Simulation summary

Within PBE, an isolated sheet of W2Se3S is found to have an ionization energy of 5.20 eV.

LiPdIn2 (space group Fm-3m, #225) was studied in vdW-DF, where its formation energy equals -0.38 eV/atom.

Within HSE06@PBE, Ge3Si5 (space group Pm, #6) is found to have a calculated smallest direct gap of 1.073 eV.

Sn5Zn3O8 (space group P4mm) was studied in rev-vdW-DF2, where its formation energy equals -1.33 eV/atom.